Computed values

According to PBEsol ΔSCF on r²SCAN+rVV10 geometries, an N atom (in C8H24N4Ta; bonded to 2 C and Ta; one of 2 alike) of the adsorbed product of the step O-H* + Ta(NMe2)5 → O-Ta(NMe2)4* + HNMe2 on hydroxyl-covered monoclinic HfO2(001) with a bridging OH density of 7.6 × 10¹⁴ cm⁻² (surface concentration Γ = 0.95 nm⁻²) (remark: its lab check passed, but had no case like this; the product may have lower forms) has a N 1s binding energy (referenced to the vacuum level of the adsorbate-free surface, calibrated to one measured line) of 402.98 eV.
According to PBEsol ΔSCF on r²SCAN+rVV10 geometries, a surface N atom (bonded to H and Si, and to Si of the adsorbate; donating an H bond to N; level with the adsorbate-free surface's top heavy atom) beside the adsorbed product of the step N-Si(SiCl3)Cl2* + N2H4 → N-Si(SiCl3)Cl(NHNH2)* + HCl (earlier: Si2Cl6 binds at N-H and loses Cl as HCl; SiCl3 = trichlorosilyl) on NH2- and NH-covered beta-phase Si3N4(0001) (6.0 and 6.0 per nm², respectively) (surface concentration Γ = 0.67 nm⁻²) (remark: its lab check passed, but had no case like this; the product may have lower forms) has a N 1s binding energy (referenced to the vacuum level of the adsorbate-free surface, calibrated to one measured line) of 401.66 eV and an E_B(N 1s) − E_B(substrate N 1s) of 1.11 eV.
At the r²SCAN ΔSCF on r²SCAN+rVV10 geometries level, a surface N atom (bonded to 3 Al, and to Ti of the adsorbate; 0.1 Å above the adsorbate-free surface's top heavy atom) beside the adsorbed product of the step TiCl4 → TiCl3* + Cl* on bare, unpassivated (10-10) AlN (surface concentration Γ = 1.08 nm⁻²) (remark: its lab check passed, but had no case like this; the product may have lower forms) shows a N 1s binding energy (referenced to the vacuum level of the adsorbate-free surface, calibrated to one measured line) of 401.45 eV, an E_B(N 1s) − E_B(substrate N 1s) of 0.34 eV, a N 1s initial-state shift vs. the substrate line of 0.60 eV and a relaxation contribution to the N 1s chemical shift with respect to the substrate peak of -0.26 eV.
At the PBEsol ΔSCF on r²SCAN+rVV10 geometries level, an N atom (bonded to 2 C and Si, and to Ga of the surface) of intact adsorbed SiH2(NEt2)2 on a-InGaZnO4 functionalized with OH at 6.9 groups/nm² (surface concentration Γ = 0.43 nm⁻²) (remark: its lab check passed, but had no case like this; one small patch, and a learned potential made the glass; the surface is metastable, as it has a lower form; at best metastable, as a reacted form is lower; a bond of the surface opens) shows a N 1s binding energy (referenced to the vacuum level of the adsorbate-free surface, calibrated to one measured line) of 403.68 eV.
At the r²SCAN ΔSCF on r²SCAN+rVV10 geometries level, an N atom (bonded to 2 C and Si, and to Cu of the surface) of intact adsorbed SiH3(NEt2) on bare Cu(111) surface (surface concentration Γ = 1.14 nm⁻²) (remark: its lab check passed, but had no case like this) shows a N 1s core-level binding energy relative to E_F (calibrated against one experimental peak) of 398.72 eV.
At the r²SCAN ΔSCF on r²SCAN+rVV10 geometries level, an N atom (bonded to 2 H and N, and to Ta of the surface; one of 2 alike) of intact adsorbed N2H4 on distorted, bare (100) slab of cubic TaN (surface concentration Γ = 0.65 nm⁻²) (remark: its lab check passed, but had no case like this; the thin slab distorts; the surface is metastable, as it has a lower form; the slab is probably too thin, so it may be 0.4 eV off) shows a N 1s core-level binding energy relative to E_F (calibrated against one experimental peak) of 401.87 eV, an E_B(N 1s) − E_B(substrate N 1s) of 3.45 eV, a N 1s initial-state shift vs. the substrate line of 2.25 eV and a relaxation contribution to the N 1s chemical shift with respect to the substrate peak of 1.20 eV.